SrNi₂ (C2/m) by r2SCAN => Fermi-level DOS projected onto Sr 4d orbitals (per eV per Sr atom) 0.15, Fermi-level DOS projected onto Ni 3d orbitals (per eV per Ni atom) 0.81
Fr3KCd2F9 (P-3m1) by r2SCAN => ρλ along the worst axis 238 ×10⁻¹⁶ Ω m², degree of transport spin polarisation -100 %
CaY2Te3 (P-3m1) by r2SCAN+rVV10 => mean Bader effective charge QB of Ca 1.44 e, mean Bader effective charge QB of Y 1.64 e, mean Bader effective charge QB of Te -1.57 e
C14 Laves phase ErTc₂ by r2SCAN => CIE L* 83, CIELAB a* (+ red, − green) 1, CIE 1976 b* coordinate 2, chroma in the CIE L*a*b* colour space 2